Simulation summary

When the reaction InCl3(g) → InCl2* + Cl* (dissociative adsorption; InCl2 goes to the Ge rest atom and Cl to the Ge adatom) at an adatom and the nearest rest atom (bare Ge and bare Ge) on clean Ge(111)-2x2, adatom model (cell cross-section 1.66 nm² parallel to the surface) is calculated with rev-vdW-DF2//r2SCAN+rVV10 (remark: r2SCAN+rVV10 missed its lab check on barriers; the saddle may be that of another motion), the energy barrier measured from the adsorbed state is 0.35 eV, the transition-state energy relative to the separated reactants is -1.51 eV and the reverse activation barrier E_a(rev) is 0.00 eV.
When the reaction PH3(g) → PH2* + H* (dissociative adsorption; PH2 goes to the Si atom and H to the Ge atom) at the two atoms of one dimer (bare Si and bare Ge) on clean Si0.5Ge0.5(001)-2×1, strained to the lattice of Si (−2.0%) (2.36 nm² cell) is calculated with HSE06-D3(BJ)//r2SCAN+rVV10 (remark: r2SCAN+rVV10 missed its lab check on barriers; one random arrangement of the alloy), the energy barrier measured from the adsorbed state is 0.97 eV, the transition-state energy relative to the separated reactants is -0.40 eV and the reverse activation barrier E_a(rev) is 1.50 eV.